{"compound": "Cu2CdVS2Se2", "space_group": "No. 42", "method": "r²SCAN", "frequency of the lowest Γ-point optical mode (negative values denote imaginary frequencies) [1/cm]": 56.83}
{"compound": "Tl3NbO4", "space_group": "No. 44", "method": "r²SCAN", "frequency of the lowest Γ-point optical mode (negative values denote imaginary frequencies) [1/cm]": 20.14, "mean high-frequency relative permittivity": 4.748, "orientationally averaged refractive index in the long-wavelength limit": 2.179}
{"compound": "Ba2MgTe2Cl2", "space_group": "I4/mmm", "method": "GGA-PBEsol", "frequency of the lowest Γ-point optical mode (negative values denote imaginary frequencies) [1/cm]": -47.68, "mean high-frequency relative permittivity": 4.818, "orientationally averaged refractive index in the long-wavelength limit": 2.195, "birefringence (ne − no)": -0.254}
{"compound": "Ta2WMo3", "space_group": "No. 38", "method": "EAM (force field)", "frequency of the lowest Γ-point optical mode (negative values denote imaginary frequencies) [1/cm]": 93.21}